{"compound": "Au5La4Pt2", "space_group": "P2/m, no. 10", "method": "r2SCAN", "main component Vzz of the EFG tensor at Pt [×10²¹ V/m²]": 35.5, "EFG asymmetry parameter η at the Pt site": 0.67}
{"compound": "Cr2GeTe6", "space_group": "P-31m, no. 162", "method": "r2SCAN+SOC", "μ_orb of Cr (spins ∥ c) [μB]": 0.020, "μ_orb of Ge (spins ∥ c) [μB]": -0.003, "μ_orb of Te (spins ∥ c) [μB]": 0.023, "m_orb(Cr) for M ∥ [1 −1 0] [μB]": 0.004, "m_orb(Ge) for M ∥ [1 −1 0] [μB]": -0.001, "m_orb(Te) for M ∥ [1 −1 0] [μB]": 0.018}
{"compound": "Pd3Au3InAl2", "space_group": "P-62m", "method": "r2SCAN", "magnitude of the Au quadrupole coupling constant [MHz]": 16.8, "maximum gold nuclear quadrupole resonance (NQR) frequency [MHz]": 9.37}
{"compound": "Bi2Ca4O9", "space_group": "P-3c1, no. 165", "system": "conduction electrons", "method": "r2SCAN+SOC", "S at carrier concentration 1e+21 cm⁻³ and T = 300 K [μV K⁻¹]": -14}
{"compound": "Fe2HfSb", "space_group": "Fm-3m, no. 225", "method": "r2SCAN+SOC", "magneto-crystalline anisotropy energy density K_MCA [MJ/m³]": 0.70, "magnetocrystalline anisotropy energy [meV per magnetic atom]": 0.13}
{"compound": "Ta3AuN", "space_group": "Cmcm", "method": "r2SCAN", "main component Vzz of the EFG tensor at Au [×10²¹ V/m²]": 32.9, "EFG asymmetry parameter η at the Au site": 0.28, "magnitude of the Au quadrupole coupling constant [MHz]": 435, "maximum gold nuclear quadrupole resonance (NQR) frequency [MHz]": 220}
{"compound": "4H-SiC/a-Al0.7Mg0.3O1.35 interface", "method": "r2SCAN", "remark": "a learned potential made the glass", "insulator mass density ρ [g/cm3]": 2.900, "high-frequency dielectric constant of the insulator": 2.679}
{"compound": "Ir2PtTe6", "space_group": "C2/m, no. 12", "method": "r2SCAN+rVV10", "main component Vzz of the EFG tensor at Pt [×10²¹ V/m²]": -5.02, "EFG asymmetry parameter η at the Pt site": 0.68, "main component Vzz of the EFG tensor at Ir [×10²¹ V/m²]": -9.23, "EFG asymmetry parameter η at the Ir site": 0.31, "magnitude of the Ir quadrupole coupling constant [MHz]": 182, "maximum iridium nuclear quadrupole resonance (NQR) frequency [MHz]": 92.6}